DFT results

GeCSi3 (space group Cm, #8) was studied in GGA-PBE, where its formation energy equals 0.24 eV/atom. alpha-Ge3N4 was studied in DFT-LDA (remark: doubtful: it includes the strain energy of another functional's geometry), where its formation energy equals -0.33 eV/atom. In experiments on Ge3N4 (phase not stated), the formation enthalpy is -65.3 kJ/mol (298 K). Within r²SCAN, ordered AlP0.5As0.5 (space group Pm, #6) is found to have a formation energy of -0.69 eV/atom. A two-dimensional structure of TiHf2S3Se3 (space group Cm, #8) (1 layer thick) was studied in r²SCAN+D3(BJ), where its formation energy equals -1.55 eV/atom.